{"formula": "bare Al(111)", "case": "band of the symmetric Ru-Al stretch of Al bonded to eight Al and Ru (mixed with the motion of the slab's own bonds; one mode per cell) at the reacting site after the step RuCp2 → Ru(C5H5)* + C5H5*, 1.1 nm² cell", "xc": "rev-vdW-DF2", "remark": "not checked against measurements; the product may have lower forms; less sure, as it couples to atoms that were held", "per-cell infrared absorption intensity for light polarized normal to the surface [km/mol]": 0.1}
{"formula": "AlH3(N(CH3)3) on Al/Ir-terminated IrAl(110) with 2.9 PF3 nm⁻² preadsorbed", "case": "1.02 nm² cell", "xc": "rev-vdW-DF2", "remark": "this method missed its lab check on clean surfaces; a bond is so stretched that an adsorbate may be little more than its pieces; it may split as it lands", "adsorption energy (negative values indicate binding) [eV]": -3.29, "shift in adsorption energy vs. the clean surface (positive if weaker) [eV]": 0.37}
{"formula": "amorphous In-Ga-Zn oxide (In:Ga:Zn = 10:1:1)", "case": "O atom (bonded to 2 In and 1 Ga; 3.45 Å from the defect) at an O vacancy (charge 0; the missing O was bonded to 4 In; nearest metals In at 1.5 Å, In at 1.9 Å, In at 2.4 Å, In at 2.6 Å and In at 3.7 Å)", "xc": "r²SCAN", "remark": "not checked against measurements; a learned potential made the glass; includes a lasting rearrangement of the glass; with the core hole its sign may differ", "O 1s XPS binding energy shift (initial-state approximation) referenced to the mean of all O sites in the defect-free film [eV]": -0.01, "O 1s binding energy shift in the initial-state approximation, relative to the same atom without the defect [eV]": 0.32}
{"formula": "atomic I adsorbed on Ni/Si-terminated NiSi(111) precovered with 1.9 acac per nm²", "case": "1.54 nm² cell, acac: acetylacetonate", "xc": "optB88-vdW//rev-vdW-DF2", "remark": "the same calculation in rev-vdW-DF2 missed its lab check on clean surfaces; the clean surface's cell may differ in width", "shift in adsorption energy vs. the clean surface (positive if weaker) [eV]": 0.00}
{"formula": "aqueous cleavage of the Si-N bond of Si(OPO(OH)2)(OH)2-NHSiH3 (a cluster model of nitride in phosphoric acid) by water (helped by NH3)", "case": "3 further explicit waters, etchant at 1 mol/L, an alternative to the lowest path found, associative path", "xc": "ωB97M-V/C-PCM//B3LYP-D4", "remark": "this method missed its lab check; ωB97M-V's Si-N barriers are far below those from measured etch rates", "maximum Gibbs energy rise from the reactants or any minimum to a later transition state at 25 °C [kJ mol⁻¹]": 62.4}
{"formula": "Ti5Si3", "sg": "P63/mcm", "case": "Mn5Si3-type structure, in shear on (01-10) along [2-1-10], other stresses relaxed", "xc": "r²SCAN", "remark": "run without spin, though a magnetic state lies lower at the highest stress", "Cauchy shear stress at 21% shear strain [GPa]": 18.7, "Cauchy shear stress at 24.5% shear strain [GPa]": 20.9, "Cauchy shear stress at 28% shear strain [GPa]": 22.0, "Cauchy shear stress at 29.8% shear strain [GPa]": 21.9}
{"formula": "cubic diamond (C)", "case": "Cd on a lattice site (Cd(C)), net spin 1 μB at charge -1 and 0 μB at charge -2", "xc": "DD-r2SCAN", "remark": "such values missed their lab check", "photoluminescence linewidth at 0 K for recombination of a conduction-band electron with the defect in charge state -1 [eV]": 0.18, "emission linewidth at 0 K for hole capture by the -2 charge state [eV]": 0.19}
{"formula": "reconstructed fluorinated monoclinic HfO2(-111) surface bearing F, after adsorption of 3.1 HF/nm²", "case": "1.31 nm² cell", "xc": "r2SCAN+rVV10", "remark": "a rebuilt layer, which a real surface needn't reach", "highest occupied state of the slab's upper half relative to the vacuum level [eV]": -9.12, "conduction band edge of the slab's upper half on the absolute (vacuum) scale [eV]": -3.55}
{"formula": "elementary step CFCCHC(CF2)O* → CF2CCHCCF* + O* on the Al/Cu-terminated θ-CuAl2(101) surface", "xc": "harmonic transition-state theory on rev-vdW-DF2", "remark": "this method missed its lab check on barriers", "log10 of the reverse rate coefficient in s⁻¹ per surface site at 300 °C, for unit coverages of the reacting species": -2.8}
{"formula": "pristine AlN(10-10)", "case": "surface Al atom (bonded to 3 N, and to O of the adsorbate; level with the adsorbate-free surface's top heavy atom; Al-N 1.79 to 1.87 Å, Al-adsorbate O 2.02 Å; one of 2 alike) beside reacted dicobalt hexacarbonyl tert-butylacetylene (rearranged), coverage 0.59 per nm²", "xc": "HSE06 ΔSCF on r2SCAN+rVV10 geometries", "remark": "its lab check passed, but had no case like this; other products may be lower", "Al 2p3/2 chemical shift referenced to the substrate's own Al 2p3/2 line [eV]": 0.80}
{"formula": "HfB2", "sg": "P6/mmm, no. 191", "case": "Ir diffusion via vacancies, on Hf's site, paired with a vacancy of Hf, rich limits set by the pure elements or spontaneous vacancies, ignoring other compounds", "xc": "PBEsol on r2SCAN geometries", "remark": "the same calculation in r2SCAN missed its lab check; may not be converged with the cell's size; diffusion in real samples may be far faster", "activation energy of diffusion with equilibrium vacancies, Hf-rich [eV]": 9.72, "activation energy of diffusion with equilibrium vacancies, B-rich [eV]": 6.48}
{"formula": "hexagonal La2O3", "sg": "P-3m1, no. 164", "case": "Si-Sr pair (Si(La)–Sr(La)), charge +1, spin 1/2, about C1 symmetry, nucleus: Sr with 6 O at 2.40 to 2.78 Å, part of the defect, 5.51 Å from the atom with the most spin", "xc": "DD-PBE0 on HSE06 geometries", "remark": "a lower, rearranged state exists; the isotropic part lacks core polarization", "a_iso(⁸⁷Sr) [MHz]": 0.07, "⁸⁷Sr anisotropic hyperfine coupling b (A∥ = a + 2b) [MHz]": -0.04}
{"formula": "the reactant complex of the gas-phase abstraction Al(N(CH3)2)3 + H → Al(CH3NCH2)(N(CH3)2)2 + H2", "case": "doublet", "xc": "PBE0-D3(BJ)//ωB97X-D3(BJ)", "remark": "not checked against measurements", "enthalpy relative to the separated reactants at 298 K [kJ mol⁻¹]": -109.9}
{"formula": "hydroxylated α-quartz SiO2(10-10) with 7.6 vicinal silanol groups per nm²", "case": "N atom (in C2H8N, which has no bond to the surface; bonded to 2 H and 2 C; donating 2 H bonds to O) of reacted HNMe2 (turned into C2H8N (with H from the slab, with no bond to the surface)), coverage 0.76 per nm²", "xc": "r2SCAN+rVV10", "remark": "other products may be lower", "shortest N-H bond distance [Å]": 1.03, "largest bond length d(N–H) [Å]": 1.14, "length of the N–C bond [Å]": 1.47, "shortest donated H-bond distance d(H···O) [Å]": 1.36, "height above the topmost non-hydrogen atom of the adsorbate-free surface [Å]": 1.6}
{"formula": "(001)Si/Si4O5N2 structure", "case": "Si atom (bonded to 1 N at 1.74 Å and 3 Si at 2.34 to 2.51 Å; bonded to the added N; 1.1 Å into the Si from the interface) at an O vacancy with added NH (charge 0; 0.2 Å into the amorphous Si4O5N2 from the interface) in a stack", "xc": "HSE06 ΔSCF", "remark": "atoms' shifts narrowly missed their lab check; one small model of the interface; the frozen core made Si's shifts 12% too large in test molecules", "change in the same atom's Si 2p binding energy on introducing the defect [eV]": -0.42}
{"formula": "N_O close to the interface of the a-SiO2/a-InGaZnO4 heterostructure, model no. 2", "case": "3.5 Å into the amorphous InGaZnO4 from interface 2", "xc": "HISS", "remark": "one site in one model; includes a wider rearrangement of the stack; an unsure charge correction; its depth differs with its charge; the same calculation in HSE06 missed its lab check", "(+5/+3) charge transition level above the a-InGaZnO4 VBM [eV]": 1.37}
{"formula": "AlCl3* → AlCl2* + Cl* on Al/Rh-terminated RhAl(110) with 5.9 Cl/nm² preadsorbed", "case": "1.01 nm² cell", "xc": "harmonic transition-state theory on RPBE//rev-vdW-DF2", "remark": "the saddle has no imaginary mode on a rigid slab; the layer rearranges into a higher form than its reference, and a lower one may exist; any barrier to entering the layer is left out; may be too fast, as any rise to the separated fragments isn't counted", "log10 of the reactive sticking coefficient at 300 °C, neglecting site blocking by the layer": -13.8}
{"formula": "pre-reactive complex for the protonolysis reaction In(CH3O)(CH3)2 + CH3OH → In(CH3O)2(CH3) + CH4 in the gas phase", "case": "singlet", "xc": "ωB97X-D3(BJ)", "entropy with respect to the infinitely separated reactants (298 K, 1 bar) [J/(mol K)]": -157.3, "length of the additional O-H bond between the two reactants [Å]": 1.74, "order of the additional oxygen-hydrogen bond between the two reacting species from Mayer analysis": 0.12, "Hirshfeld partial charge summed over the first reactant's atoms [e]": -0.08}
{"formula": "H adatom on single-layer 1T-PtSe2", "xc": "GGA-PBEsol", "remark": "not checked against measurements", "energy change on adsorbing an isolated atom on the surface (negative if bound) [eV]": -1.442}
{"formula": "bare surface of amorphous InGaZnO4", "case": "band of the rock of CH3 bonded to two Zn (the higher in wavenumber of 2 such; one mode per cell) at the reacting site after the step AlMe2* → AlMe* + Me* (earlier: AlMe3 monomer dissociates at its bond to Me), 1.2 nm² cell", "xc": "r2SCAN+rVV10", "remark": "such values missed their lab check in r2SCAN+rVV10; one small patch, and a learned potential made the glass; the product may have lower forms", "harmonic frequency [cm^-1]": 690, "harmonic band position after H → D exchange [cm^-1]": 524}
{"formula": "α-Ga2O3 (R-3c) doped with Hf on 3.12% of the Ga sites (1.3×10²¹ cm⁻³)", "case": "periodic array of neutral dopants, at the undoped r2SCAN lattice, no spin-orbit coupling", "xc": "TASK on r2SCAN geometries", "remark": "the same calculation in HSE06 missed its lab check", "rigid-band optical mass m*_opt along c of the undoped crystal at matched electron density [m0]": 0.465, "m*_opt ⊥ c (undoped host, rigid bands, same n) [m0]": 0.438}
{"formula": "vacant O site near the boundary between HfO2/SiO2 and a Si0.75Ge0.25(001) layer constrained to the in-plane Si lattice constant", "case": "1.2 Å into the amorphous SiO2 from interface 1, the upper (001) face of Si0.75Ge0.25 against SiO2, total charge 0, reaction: Si-Si + H2O → Si-OH + H-Si", "xc": "r²SCAN", "remark": "one path at one site in one model; may include a change elsewhere in the stack; not checked against measurements", "energy of the initial state with respect to the neutral site plus free H2O [eV]": -0.26, "ΔE_TS vs. neutral site + H2O(g) [eV]": 0.36, "FS energy referenced to the separated reactants, neutral site and gas-phase H2O [eV]": -2.25}
{"formula": "polar orthorhombic (Pca21) HfO2 with Sr on 6.25% of the cation sites and compensating vacancies on 3.12% of the O sites", "case": "clamped to the polar phase's (111) plane at +2% biaxial strain, in its own lowest orientation, one quasi-random Hf30Sr2O62 cell", "xc": "HSE06 on r2SCAN+rVV10 geometries", "remark": "not checked against measurements; the polar phase is strongly distorted; the best-oriented polar phase is strongly distorted", "highest occupied state relative to that of the polar Pca2_1 film (anion alignment) [eV]": 0.00, "conduction band minimum relative to that of the polar Pca21 film (aligned at the anions) [eV]": 0.00}
{"formula": "RuAl(110) with 4.0 F per square nanometre adsorbed on its terrace", "case": "etch step *RuF + *F → RuF2(g) (the Ru is an adatom, and takes F from the terrace), 1.00 nm² cell", "xc": "r2SCAN+rVV10", "remark": "r2SCAN+rVV10's magnetism here may be an artefact", "QTAIM charge of the reacting Al atom in the transition state [e]": 2.02, "QTAIM charge of the reacting F atom in the transition state [e]": -0.70}
{"formula": "regular Si-Si bond with added F near the interface of SiO2 on relaxed Si0.5Ge0.5(001)", "case": "0.7 Å into the Si0.5Ge0.5 from interface 2", "xc": "r²SCAN", "remark": "one site in one model; not checked against measurements", "F binding energy (positive if bound) relative to interstitial F 8.8 Å into Si0.5Ge0.5, Fermi level at the Si0.5Ge0.5 VBM [eV]": 0.87}
{"formula": "amorphous Ga-Zn oxide (Ga:Zn = 5:1)", "case": "O atom (bonded to 3 Ga; 2.70 Å from the defect) at interstitial H (charge -1; as H on metal; nearest metals Ga at 1.5 Å, Zn at 2.0 Å, Ga at 3.0 Å, Ga at 3.3 Å and Ga at 3.3 Å)", "xc": "LAK on r2SCAN geometries", "remark": "such values missed their lab check; a learned potential made the glass; usually not the lowest form at this charge; includes a lasting rearrangement of the glass", "¹⁷O quadrupolar coupling constant C_Q [MHz]": 6.27}
{"formula": "clean W(110)", "case": "C atom (in C4H12N2Ti; bonded to 3 H and N; one of 4 alike) of the adsorbed product of the step Ti(NMe2)3* → Ti(NMe2)2* + NMe2* (earlier: Ti(NMe2)4 dissociates at its bond to NMe2), coverage 0.88 per nm²", "xc": "PBEsol ΔSCF on r2SCAN+rVV10 geometries", "remark": "its lab check passed, but had no case like this; the product may have lower forms", "E_B(C 1s) (E_F = 0, calibrated to one experimental line) [eV]": 285.43}
{"formula": "product complex of the gas-phase ligand exchange Ir(Me-amd)(CO)2 + AlH3 → IrH(CO)2 + AlH2(Me-amd)", "case": "singlet; Me-amd: N,N'-dimethylacetamidinate", "xc": "ωB97X-D3(BJ)", "Ir-N internuclear distance for the bond broken in going from reactants to products [Å]": 2.07, "Ir-N Mayer bond order (bond broken by the reaction)": 0.50, "Al-H internuclear distance for the bond broken in going from reactants to products [Å]": 2.48, "Al-H Mayer bond order (bond broken by the reaction)": 0.09, "iridium–hydrogen distance for the bond that the reaction forms [Å]": 1.63, "bond order (Mayer) of the Ir–H bond formed on going from reactants to products": 0.80}
{"formula": "wurtzite GaN", "sg": "P63mc, no. 186", "case": "Ca-F pair (Ca(Ga)–F(i)), charge -2, Cs symmetry, atom: the defect's F, with 2 Ga, 1 Ca and 4 N as neighbours", "xc": "r²SCAN", "remark": "further local modes may be missing", "on-site force constant along the stiffest axis (all other atoms fixed) [eV/Å²]": 17.8, "intermediate principal value of the onsite force-constant tensor Φ_ii (all other atoms clamped) [eV/Å²]": 13.7, "minimum principal value of the onsite force-constant tensor Φ_ii (all other atoms clamped) [eV/Å²]": 10.6}
{"formula": "bare rutile SnO2(110)", "case": "ordered monolayer of the carboxylic acid C13H26O2 (R-COOH → RCOO* + H*, R = dodecyl, H* on a surface anion), 2.33 molecules per nm², 1 per cell", "xc": "r2SCAN+rVV10 on rev-vdW-DF2 geometries", "remark": "this kind of calculation missed its lab check; sensitive to the slab's thickness; such changes were mostly too negative", "WF shift vs. uncoated substrate (flat-band vacuum-level step) [eV]": -2.03}
{"formula": "Pd at the [-111] Σ13 (431) symmetric tilt grain boundary in fcc Cu", "case": "one solute atom per 0.98 nm²", "xc": "r²SCAN", "remark": "not checked against measurements", "free surface segregation energy E_seg (bulk Cu substitutional reference, as-cleaved solute site, exothermic negative) [eV]": -0.09}
{"formula": "gaseous BH(OH)", "case": "name: hydrido(hydroxo)boron", "xc": "binary-encounter-Bethe (BEB) theory on G0W0 levels//ωB97X-D3(BJ)", "remark": "not checked against measurements", "electron energy at which the ionization cross section peaks [eV]": 78}